According to PET-OMat-S (machine-learned potential), tetragonal Ba2Ca2BiTe2Br in I4/mmm, no. 139 has a Voigt–Reuss–Hill shear modulus of 15.67 GPa, a Young's modulus (Voigt–Reuss–Hill average) of 39.19 GPa, a c11 of 67.22 GPa, a c12 of 10.80 GPa, a c13 of 8.28 GPa and a c33 of 49.29 GPa.
At the MACE-MPA-0 (machine-learned potential) level, orthorhombic In4AuSb4As in Imm2, no. 44 shows a Voigt–Reuss–Hill shear modulus of 16.15 GPa, a Young's modulus (Voigt–Reuss–Hill average) of 43.15 GPa, a highest Γ-point phonon frequency of the simulation cell of 186.1 cm⁻¹, an excess enthalpy over a mechanical mixture of Imm2 In4AuSb5 and Imm2 In4AuAs5 of 19.86 meV/atom, a VRH Poisson's ratio of 0.336 and a longitudinal sound speed in the polycrystalline material of 3.288 km s⁻¹.
According to GAM, rhombohedral In3Al2P2Sb3 in R3m, no. 160 has a Voigt–Reuss–Hill shear modulus of 27.24 GPa, a Young's modulus (Voigt–Reuss–Hill average) of 67.71 GPa, a c11 of 82.90 GPa, a c12 of 26.25 GPa, a c13 of 20.70 GPa and a c33 of 94.29 GPa.
According to MACE-MPA-0 (machine-learned potential), monoclinic Sr2MgAl3 in Cm, no. 8 has a Voigt–Reuss–Hill shear modulus of 22.19 GPa, a Young's modulus (Voigt–Reuss–Hill average) of 55.73 GPa, a highest Γ-point phonon frequency of the simulation cell of 251.4 cm⁻¹, a VRH Poisson's ratio of 0.256, a longitudinal sound speed in the polycrystalline material of 4.816 km s⁻¹ and an isotropic aggregate V_S of 2.759 km s⁻¹.
At the PET-MAD-S 1.6 (machine-learned potential) level, hexagonal Ag5Zn in P-6m2, no. 187 shows a Voigt–Reuss–Hill shear modulus of 30.83 GPa, a Young's modulus (Voigt–Reuss–Hill average) of 82.41 GPa, a c11 of 129.2 GPa, a c12 of 69.27 GPa, a c13 of 54.37 GPa and a c33 of 141.9 GPa.
According to PET-OMat-S+D3(BJ) (machine-learned potential), triclinic Hf3Se3S2Te in P1, no. 1 has a Voigt–Reuss–Hill shear modulus of 25.74 GPa, a Young's modulus (Voigt–Reuss–Hill average) of 61.38 GPa, a highest Γ-point phonon frequency of the simulation cell of 302.2 cm⁻¹, an excess enthalpy over a mechanical mixture of R3 Hf3Se5Te and R3 Hf3S5Te of 0.819 meV/atom and a VRH Poisson's ratio of 0.192.
According to DFT-PBEsol, SrIn2P2 in R-3m has a Voigt–Reuss–Hill shear modulus of 35.31 GPa, a Young's modulus (Voigt–Reuss–Hill average) of 87.61 GPa, a c11 of 111.5 GPa, a c12 of 26.37 GPa and a c13 of 31.80 GPa.
At the MACE-MPA-0 (machine-learned potential) level, cubic MgIn5O8 in F-43m, no. 216 shows a Voigt–Reuss–Hill shear modulus of 46.48 GPa, a Young's modulus (Voigt–Reuss–Hill average) of 121.7 GPa, a c11 of 158.6 GPa, a c12 of 80.53 GPa, a c44 of 52.22 GPa and a highest Γ-point phonon frequency of the simulation cell of 499.9 cm⁻¹.
At the DFT-r2SCAN level, SnSiO4 in Cmmm shows a Voigt–Reuss–Hill shear modulus of 141.4 GPa, a Young's modulus (Voigt–Reuss–Hill average) of 359.1 GPa, a VRH Poisson's ratio of 0.270, a longitudinal sound speed in the polycrystalline material of 8.715 km s⁻¹ and an isotropic aggregate V_S of 4.894 km s⁻¹.
At the DFT-PBEsol level, orthorhombic Sc4OSe3 in Cmmm, no. 65 shows a Voigt–Reuss–Hill shear modulus of 57.88 GPa, a Young's modulus (Voigt–Reuss–Hill average) of 145.8 GPa, a VRH Poisson's ratio of 0.259, a longitudinal sound speed in the polycrystalline material of 5.889 km s⁻¹, an isotropic aggregate V_S of 3.357 km s⁻¹ and a Debye temperature from elastic wave velocities of 427.9 K.
According to MACE-MPA-0 (machine-learned potential), cubic Mo6IrCu in Pm-3, no. 200 has a Voigt–Reuss–Hill shear modulus of 81.55 GPa, a Young's modulus (Voigt–Reuss–Hill average) of 223.1 GPa, a c11 of 439.4 GPa, a c12 of 202.2 GPa, a c44 of 63.22 GPa and a VRH Poisson's ratio of 0.368.
At the MACE-MPA-0 (machine-learned potential) level, rhombohedral SrGe2 in R-3m, no. 166 shows a Voigt–Reuss–Hill shear modulus of 29.00 GPa, a Young's modulus (Voigt–Reuss–Hill average) of 72.34 GPa, a c11 of 85.26 GPa, a c12 of 25.89 GPa, a c13 of 26.84 GPa and a c33 of 101.3 GPa.